Computed values

scalar-relativistic r2SCAN gives an isolated neutral Ne–Cs atom pair (lowest state found, V(r)/(Z_1Z_2e²/4πε_0r)) (remark: not checked against measurements) an interatomic screening function at 0.6 Å separation of 0.0471, an interatomic screening function at 0.7 Å separation of 0.0343, an interatomic screening function at 0.8 Å separation of 0.0244, an interatomic screening function at 0.9 Å separation of 0.0170, an interatomic screening function at 1 Å separation of 0.0120 and an interatomic screening function at 1.1 Å separation of 0.00865.

scalar-relativistic r2SCAN gives an isolated neutral I–Pt atom pair (lowest state found, V(r)/(Z_1Z_2e²/4πε_0r)) (remark: not checked against measurements) an interatomic screening function at 0.9 Å separation of 0.00800, an interatomic screening function at 1 Å separation of 0.00563 and an interatomic screening function at 1.1 Å separation of 0.00394.